| crystal | system | method | remark | result |
|---|---|---|---|---|
| bare Ta(110) | surface Ta atom (bonded to H and 10 Ta, and to 2 C of the adsorbate; 0.1 Å above the adsorbate-free surface's top heavy atom) beside reacted ZnEt2 (split into C2H5Zn (on Ta) and C2H5 (on Ta)), coverage 0.81 per nm² | PBEsol ΔSCF on r²SCAN+rVV10 geometries | its lab check passed, but had no case like this; other products may be lower | Ta 4f7/2 core-level binding energy relative to EF (calibrated against one experimental peak) 22.10 eV; Ta 4f7/2 BE shift from the substrate signal 0.53 eV |
| Si(100)-(2×1), with one F on each dimer atom | Ta atom (bonded to 5 N, and to F of the surface) of intact adsorbed Ta(NMe2)5, coverage 0.85 per nm² | r²SCAN ΔSCF on r²SCAN+rVV10 geometries | its lab check passed, but had no case like this; its calibration, in a metal, may not carry over; at best metastable, as a reacted form is lower; less sure for a transition metal in a compound | Ta 4f7/2 core-level binding energy (CLBE, from the surface's pre-adsorption vacuum level, aligned to one measured peak) 30.83 eV |
| bare θ-TaN(0001), ending in Ta | surface Ta atom (bonded to 3 N, and to O and C of the adsorbate; level with the adsorbate-free surface's top heavy atom; Ta-N 2.22 to 2.27 Å, Ta-adsorbate O 2.09 Å, Ta-adsorbate C 2.36 Å) beside reacted acetic acid (split into C2H3O (on Ta), O (on Ta) and H (on Ta)), θ = 1.12 nm⁻² | r²SCAN ΔSCF on r²SCAN+rVV10 geometries | its lab check passed, but had no case like this; the surface is metastable, as it has a lower form; its calibration, in a metal, may not carry over; other products may be lower | Ta 4f7/2 core-level binding energy relative to EF (calibrated against one experimental peak) 23.30 eV |
| a-Ta2O5 (4.7 OH/nm²) | Ta atom (in C8H19N2Ta; bonded to 2 N, and to 2 O of the surface) of the adsorbed product of the step O-H* + O-Ta(NtBu)(NEt2)2* → (O)2Ta(NtBu)(NEt2)* + HNEt2 (earlier: Ta(NtBu)(NEt2)3 binds at O-H and loses NEt2 as HNEt2), θ = 0.79 nm⁻² | HSE06 ΔSCF on r²SCAN+rVV10 geometries | its lab check passed, but had no case like this; one small patch, and a learned potential made the glass; the surface is metastable, as it has a lower form; its calibration, in a metal, may not carry over; the product may have lower forms; less sure for a transition metal in a compound | Ta 4f7/2 core-level binding energy (CLBE, from the surface's pre-adsorption vacuum level, aligned to one measured peak) 28.88 eV |